SrRhBi3 in Pmn21
functional: r²SCAN+rVV10
zz component of the Sr electric-field-gradient tensor in its principal axis system: -4.38 ×10²¹ V/m²
Sr quadrupolar asymmetry parameter ηQ: 0.49
magnitude of the Sr quadrupole coupling constant: 32.3 MHz
position of the highest-frequency peak in the strontium NQR spectrum: 5.28 MHz
zz component of the Rh electric-field-gradient tensor in its principal axis system: -3.68 ×10²¹ V/m²
Rh quadrupolar asymmetry parameter ηQ: 0.42